Computed values

1. La2MnO4 (I4/mmm): PET-OMat-S (machine-learned potential) (remark: not the ground state) minimum optical phonon frequency ω_min at the Γ point (imaginary modes negative) 110.2 cm^-1